First-principles data

1. cubic Sc2O3, phosphorus incorporated on the oxygen sublattice, dopant-favourable growth limit, (Δμ_P, Δμ_O) = (0, -4.17) eV with respect to the elements: r2SCAN with HSE06 band edges (remark: an unsure finite-size correction; not checked against measurements) ΔE_f(q = +7) with the Fermi energy at the VBM -11.73 eV, ΔE_f(q = +6) with the Fermi energy at the VBM -9.70 eV